{"compound": "orthorhombic Y₆Ir₅(013) surface", "space_group": "Immm", "method": "r²SCAN", "specific surface energy [J/m^2]": 1.38}
{"compound": "C15 TaV₂(331) surface", "space_group": "Fd3̄m", "method": "r²SCAN", "specific surface energy [J/m^2]": 2.99}
{"compound": "orthorhombic TbCuSi₂(061) surface", "space_group": "Cmcm", "method": "r²SCAN", "specific surface energy [J/m^2]": 1.10}
{"compound": "TiMnFe4", "space_group": "P-3m1", "system": "(01-12) surface", "method": "r²SCAN", "specific surface energy [J/m^2]": 2.17}
{"compound": "Co2CuGe2", "space_group": "Pmma", "system": "(001) surface", "method": "r²SCAN", "specific surface energy [J/m^2]": 1.59}
{"compound": "In2Ru2O7", "space_group": "Fd-3m", "system": "(211) surface", "method": "r²SCAN", "remark": "may be polar", "specific surface energy [J/m^2]": 1.56}
{"compound": "L10 MnIr(110) surface", "method": "r²SCAN", "specific surface energy [J/m^2]": 2.80}
{"compound": "MnFeGa", "space_group": "P63/mmc", "system": "(11-20) surface", "method": "r²SCAN", "specific surface energy [J/m^2]": 1.66}